Task: estimate the MACE-MPA-0 (machine-learned potential) result for SiGe7 in #215 (ε_biax = -2% in the (110) plane).
Answer: energy difference ΔE with respect to the unstrained lattice 9.265 meV/atom and mean in-plane stress (negative in compression) -3.320 GPa